DFT results

(001)-oriented ZrTa<sub>8</sub>Nb<sub>2</sub> surface [C2/m, monoclinic], film 21.4 angstroms in thickness
functional: r²SCAN
average nearest-neighbor distance ⟨d<sub>NN</sub>⟩: 2.805 Å
distance between the top and bottom atomic planes of the slab: 20.45 Å
minimum atomic pair distance r<sub>min</sub>: 2.700 Å

SrMg2As2 [P-3m1]
functional: PBEsol
volume: 24.5 Å^3/atom